{"compound": "TaSn2PtSe8", "space_group": "Pm", "system": "sheet, 2 layers", "method": "rVV10", "cleavage energy [J/m2]": 0.4}
{"compound": "WVS₄", "space_group": "Pmma, #51", "system": "freestanding sheet, 1 layer", "method": "rev-vdW-DF2", "cleavage energy [J/m2]": 0.4}